Relaxed structures from a DFT study of COOH adsorbed on Rh(211) precovered with 5.6 Cl per nm²

They can include metastable forms and reference structures, such as a clean host or a free molecule. Learned potentials proposed many of the starting structures, and made any amorphous part.

A slab (CCl6HO2Rh72), relaxed in rev-vdW-DF2 with the first 36 atoms held:
82
Lattice="10.4379 0 0 -2.0876 10.227 0 0 0 25" pbc="T T F"
Rh 9.394 0.852 6
Rh 7.307 2.557 6
Rh 5.219 4.261 6
Rh 3.131 5.966 6
Rh 1.044 7.67 6
Rh -1.044 9.375 6
Rh 3.479 0 6.778
Rh 1.392 1.704 6.778
Rh -0.696 3.409 6.778
Rh 7.654 5.114 6.778
Rh 5.567 6.818 6.778
Rh 3.479 8.523 6.778
Rh 5.915 0.852 7.556
Rh 3.827 2.557 7.556
Rh 1.74 4.261 7.556
Rh -0.348 5.966 7.556
Rh 8.002 7.67 7.556
Rh 5.915 9.375 7.556
Rh 0 0 8.334
Rh 8.35 1.704 8.334
Rh 6.263 3.409 8.334
Rh 4.175 5.114 8.334
Rh 2.088 6.818 8.334
Rh 0 8.523 8.334
Rh 2.436 0.852 9.112
Rh 0.348 2.557 9.112
Rh 8.698 4.261 9.112
Rh 6.611 5.966 9.112
Rh 4.523 7.67 9.112
Rh 2.436 9.375 9.112
Rh 6.959 0 9.89
Rh 4.871 1.704 9.89
Rh 2.783 3.409 9.89
Rh 0.696 5.114 9.89
Rh -1.392 6.818 9.89
Rh 6.959 8.523 9.89
Rh 7.299 2.545 10.637
Rh 5.212 4.254 10.64
Rh 3.126 5.952 10.643
Rh 1.037 7.661 10.632
Rh 9.387 0.825 10.674
Rh -1.059 9.373 10.653
Rh 1.366 1.702 11.435
Rh 9.725 3.394 11.409
Rh 7.647 5.085 11.443
Rh 5.545 6.805 11.437
Rh 3.475 8.505 11.404
Rh 1.384 10.202 11.43
Rh 5.913 0.85 12.188
Rh 3.833 2.56 12.201
Rh 1.729 4.276 12.21
Rh -0.339 5.951 12.199
Rh 8.011 7.656 12.19
Rh 5.914 9.373 12.223
Rh 8.329 1.689 12.993
Rh 6.261 3.413 12.989
Rh 4.178 5.114 12.992
Rh 2.072 6.808 12.977
Rh 0.004 8.521 12.974
Rh 0.014 0.018 13.073
Rh 2.473 0.868 13.706
Rh 0.342 2.556 13.727
Rh 8.657 4.234 13.722
Rh 4.513 7.649 13.695
Rh 2.385 9.351 13.719
Rh 6.596 5.937 13.805
Rh 2.85 3.377 14.449
Rh -1.386 6.856 14.416
Rh 6.994 0.049 14.488
Rh 4.852 1.766 14.464
Rh 6.935 8.435 14.541
Rh 0.818 5.256 14.599
Cl -2 10.112 15.441
Cl 9.624 3.344 15.714
Cl 3.459 8.478 15.7
C 6.388 6.093 15.767
H 6.079 4.25 16.083
Cl 6.387 1.611 16.22
Cl 2.528 4.686 16.282
Cl -0.037 6.824 16.268
O 6.518 7.238 16.272
O 6.149 5.088 16.596

A slab (CCl6HO2Rh72), relaxed in rev-vdW-DF2 with the first 36 atoms held:
82
Lattice="10.4379 0 0 -2.0876 10.227 0 0 0 25" pbc="T T F"
Rh 9.394 0.852 6
Rh 7.307 2.557 6
Rh 5.219 4.261 6
Rh 3.131 5.966 6
Rh 1.044 7.67 6
Rh -1.044 9.375 6
Rh 3.479 0 6.778
Rh 1.392 1.704 6.778
Rh -0.696 3.409 6.778
Rh 7.654 5.114 6.778
Rh 5.567 6.818 6.778
Rh 3.479 8.523 6.778
Rh 5.915 0.852 7.556
Rh 3.827 2.557 7.556
Rh 1.74 4.261 7.556
Rh -0.348 5.966 7.556
Rh 8.002 7.67 7.556
Rh 5.915 9.375 7.556
Rh 0 0 8.334
Rh 8.35 1.704 8.334
Rh 6.263 3.409 8.334
Rh 4.175 5.114 8.334
Rh 2.088 6.818 8.334
Rh 0 8.523 8.334
Rh 2.436 0.852 9.112
Rh 0.348 2.557 9.112
Rh 8.698 4.261 9.112
Rh 6.611 5.966 9.112
Rh 4.523 7.67 9.112
Rh 2.436 9.375 9.112
Rh 6.959 0 9.89
Rh 4.871 1.704 9.89
Rh 2.783 3.409 9.89
Rh 0.696 5.114 9.89
Rh -1.392 6.818 9.89
Rh 6.959 8.523 9.89
Rh 9.384 0.842 10.645
Rh 7.301 2.548 10.648
Rh 5.214 4.256 10.643
Rh 3.127 5.957 10.637
Rh 1.02 7.668 10.662
Rh -1.051 9.357 10.663
Rh 1.379 1.689 11.398
Rh 9.732 3.388 11.443
Rh 7.64 5.083 11.428
Rh 5.55 6.818 11.425
Rh 3.465 8.507 11.399
Rh 1.37 10.214 11.461
Rh 5.921 0.858 12.19
Rh 3.833 2.563 12.203
Rh 1.742 4.264 12.188
Rh -0.339 5.952 12.186
Rh 8.009 7.656 12.194
Rh 5.914 9.373 12.208
Rh 8.344 1.68 13.01
Rh 6.26 3.425 12.997
Rh 4.162 5.098 12.991
Rh 2.083 6.802 12.97
Rh 8.32 10.208 13
Rh 0.008 8.55 13.082
Rh 2.463 0.874 13.718
Rh 0.302 2.511 13.703
Rh 8.687 4.229 13.716
Rh 4.502 7.642 13.687
Rh 2.423 9.38 13.72
Rh 6.553 5.941 13.804
Rh 7.031 0.051 14.49
Rh 4.9 1.793 14.473
Rh 2.885 3.45 14.491
Rh 0.707 5.132 14.474
Rh 9.004 6.737 14.486
Rh 6.949 8.485 14.46
Cl -0.172 8.479 15.477
Cl 1.386 1.719 15.723
C 6.272 6.202 15.746
Cl 3.497 8.512 15.707
Cl 9.221 4.79 16.033
H 5.757 4.416 16.085
Cl 2.443 5.104 16.104
Cl 6.46 1.642 16.204
O 6.495 7.344 16.224
O 5.898 5.25 16.589

A slab (CCl6HO2Rh72), relaxed in rev-vdW-DF2 with the first 36 atoms held:
82
Lattice="10.4379 0 0 -2.0876 10.227 0 0 0 25" pbc="T T F"
Rh 9.394 0.852 6
Rh 7.307 2.557 6
Rh 5.219 4.261 6
Rh 3.131 5.966 6
Rh 1.044 7.67 6
Rh -1.044 9.375 6
Rh 3.479 0 6.778
Rh 1.392 1.704 6.778
Rh -0.696 3.409 6.778
Rh 7.654 5.114 6.778
Rh 5.567 6.818 6.778
Rh 3.479 8.523 6.778
Rh 5.915 0.852 7.556
Rh 3.827 2.557 7.556
Rh 1.74 4.261 7.556
Rh -0.348 5.966 7.556
Rh 8.002 7.67 7.556
Rh 5.915 9.375 7.556
Rh 0 0 8.334
Rh 8.35 1.704 8.334
Rh 6.263 3.409 8.334
Rh 4.175 5.114 8.334
Rh 2.088 6.818 8.334
Rh 0 8.523 8.334
Rh 2.436 0.852 9.112
Rh 0.348 2.557 9.112
Rh 8.698 4.261 9.112
Rh 6.611 5.966 9.112
Rh 4.523 7.67 9.112
Rh 2.436 9.375 9.112
Rh 6.959 0 9.89
Rh 4.871 1.704 9.89
Rh 2.783 3.409 9.89
Rh 0.696 5.114 9.89
Rh -1.392 6.818 9.89
Rh 6.959 8.523 9.89
Rh 7.295 2.549 10.637
Rh 5.216 4.252 10.643
Rh 3.125 5.958 10.645
Rh 1.036 7.66 10.634
Rh 9.387 0.823 10.667
Rh -1.068 9.372 10.662
Rh 9.723 3.388 11.409
Rh 7.655 5.091 11.436
Rh 5.553 6.797 11.403
Rh 3.457 8.518 11.428
Rh 1.368 10.212 11.401
Rh 1.377 1.693 11.466
Rh 5.914 0.848 12.185
Rh 3.837 2.558 12.202
Rh 1.73 4.279 12.212
Rh -0.338 5.951 12.204
Rh 8.004 7.652 12.191
Rh 5.917 9.37 12.217
Rh 8.339 1.701 12.971
Rh 6.248 3.4 13.005
Rh 4.176 5.119 12.989
Rh 2.088 6.814 13.005
Rh -0.005 8.509 12.966
Rh 0.014 0.015 13.101
Rh 2.443 0.869 13.712
Rh 0.346 2.569 13.732
Rh 8.649 4.237 13.719
Rh 4.502 7.678 13.67
Rh 2.426 9.314 13.721
Rh 6.58 5.926 13.794
Rh 2.861 3.415 14.449
Rh 9.026 6.848 14.418
Rh 4.906 1.799 14.49
Rh 6.865 8.398 14.548
Rh 4.884 10.206 14.456
Rh 0.816 5.267 14.597
Cl 8.192 10.133 15.475
Cl 9.631 3.355 15.713
Cl 1.36 10.198 15.706
C 6.309 6.058 15.75
H 5.992 4.213 16.025
Cl 6.534 1.484 16.204
Cl 2.53 4.713 16.289
Cl -0.073 6.822 16.271
O 6.418 7.198 16.271
O 6.066 5.038 16.559

A slab (CCl6HO2Rh72), relaxed in rev-vdW-DF2 with the first 36 atoms held:
82
Lattice="10.4379 0 0 -2.0876 10.227 0 0 0 25" pbc="T T F"
Rh 9.394 0.852 6
Rh 7.307 2.557 6
Rh 5.219 4.261 6
Rh 3.131 5.966 6
Rh 1.044 7.67 6
Rh -1.044 9.375 6
Rh 3.479 0 6.778
Rh 1.392 1.704 6.778
Rh -0.696 3.409 6.778
Rh 7.654 5.114 6.778
Rh 5.567 6.818 6.778
Rh 3.479 8.523 6.778
Rh 5.915 0.852 7.556
Rh 3.827 2.557 7.556
Rh 1.74 4.261 7.556
Rh -0.348 5.966 7.556
Rh 8.002 7.67 7.556
Rh 5.915 9.375 7.556
Rh 0 0 8.334
Rh 8.35 1.704 8.334
Rh 6.263 3.409 8.334
Rh 4.175 5.114 8.334
Rh 2.088 6.818 8.334
Rh 0 8.523 8.334
Rh 2.436 0.852 9.112
Rh 0.348 2.557 9.112
Rh 8.698 4.261 9.112
Rh 6.611 5.966 9.112
Rh 4.523 7.67 9.112
Rh 2.436 9.375 9.112
Rh 6.959 0 9.89
Rh 4.871 1.704 9.89
Rh 2.783 3.409 9.89
Rh 0.696 5.114 9.89
Rh -1.392 6.818 9.89
Rh 6.959 8.523 9.89
Rh 7.301 2.546 10.643
Rh 5.211 4.258 10.642
Rh 3.126 5.952 10.648
Rh 1.031 7.662 10.641
Rh -1.053 9.364 10.648
Rh 9.384 0.838 10.65
Rh 1.384 1.688 11.401
Rh 9.742 3.386 11.432
Rh 7.637 5.092 11.413
Rh 5.55 6.824 11.428
Rh 3.468 8.506 11.408
Rh 1.377 10.209 11.458
Rh 5.93 0.845 12.202
Rh 3.827 2.566 12.189
Rh 1.732 4.274 12.217
Rh -0.337 5.959 12.197
Rh 7.997 7.666 12.204
Rh 5.911 9.388 12.238
Rh 8.349 1.72 13.008
Rh 6.263 3.409 12.995
Rh 4.179 5.099 13.002
Rh 2.081 6.818 12.978
Rh -0.012 8.52 13.012
Rh 8.337 10.199 12.991
Rh 2.436 0.822 13.705
Rh 0.302 2.533 13.716
Rh 8.699 4.241 13.684
Rh 4.497 7.632 13.701
Rh 2.41 9.357 13.724
Rh 6.589 5.93 13.783
Rh 4.85 1.756 14.43
Rh -1.392 6.823 14.422
Rh 2.878 3.41 14.47
Rh 0.692 5.156 14.546
Rh 7.016 8.443 14.532
Rh 7.023 0.165 14.575
Cl 1.452 1.668 15.711
C 6.351 6.055 15.744
Cl 3.395 8.45 15.696
Cl 8.945 0.004 16.017
H 6.01 4.206 16.058
Cl 2.566 5.055 16.076
O 6.494 7.191 16.249
Cl 6.078 1.698 16.361
Cl -0.66 5.871 16.403
O 6.082 5.051 16.563

A slab (Cl6Rh72), relaxed in rev-vdW-DF2 with the first 36 atoms held:
78
Lattice="10.4379 0 0 -2.0876 10.227 0 0 0 25" pbc="T T F"
Rh 9.394 0.852 6
Rh 7.307 2.557 6
Rh 5.219 4.261 6
Rh 3.131 5.966 6
Rh 1.044 7.67 6
Rh -1.044 9.375 6
Rh 3.479 0 6.778
Rh 1.392 1.704 6.778
Rh -0.696 3.409 6.778
Rh 7.654 5.114 6.778
Rh 5.567 6.818 6.778
Rh 3.479 8.523 6.778
Rh 5.915 0.852 7.556
Rh 3.827 2.557 7.556
Rh 1.74 4.261 7.556
Rh -0.348 5.966 7.556
Rh 8.002 7.67 7.556
Rh 5.915 9.375 7.556
Rh 0 0 8.334
Rh 8.35 1.704 8.334
Rh 6.263 3.409 8.334
Rh 4.175 5.114 8.334
Rh 2.088 6.818 8.334
Rh 0 8.523 8.334
Rh 2.436 0.852 9.112
Rh 0.348 2.557 9.112
Rh 8.698 4.261 9.112
Rh 6.611 5.966 9.112
Rh 4.523 7.67 9.112
Rh 2.436 9.375 9.112
Rh 6.959 0 9.89
Rh 4.871 1.704 9.89
Rh 2.783 3.409 9.89
Rh 0.696 5.114 9.89
Rh -1.392 6.818 9.89
Rh 6.959 8.523 9.89
Rh 7.299 2.544 10.635
Rh 5.208 4.249 10.638
Rh 3.12 5.951 10.639
Rh 1.036 7.659 10.635
Rh 9.387 0.827 10.665
Rh -1.063 9.366 10.655
Rh 1.361 1.698 11.438
Rh 9.73 3.391 11.407
Rh 7.656 5.081 11.431
Rh 5.538 6.807 11.427
Rh 3.468 8.507 11.403
Rh 1.384 10.198 11.432
Rh 5.91 0.854 12.185
Rh 3.834 2.564 12.2
Rh 1.729 4.275 12.206
Rh -0.333 5.949 12.206
Rh 8.018 7.668 12.189
Rh 5.899 9.384 12.201
Rh 8.328 1.691 12.992
Rh 6.262 3.413 12.989
Rh 4.184 5.116 12.993
Rh 2.071 6.807 12.978
Rh 0.005 8.522 12.988
Rh 0.029 0.035 13.07
Rh 2.478 0.875 13.701
Rh 0.342 2.559 13.729
Rh 8.642 4.241 13.727
Rh 6.612 5.962 13.682
Rh 4.524 7.631 13.712
Rh 2.388 9.347 13.723
Rh 2.853 3.384 14.447
Rh 8.984 6.838 14.436
Rh 7.012 0.03 14.486
Rh 4.852 1.761 14.465
Rh 6.92 8.43 14.454
Rh 0.812 5.252 14.594
Cl 8.309 10.029 15.493
Cl 9.622 3.333 15.703
Cl 3.484 8.45 15.707
Cl 6.4 1.587 16.19
Cl -0.057 6.83 16.249
Cl 2.511 4.683 16.286
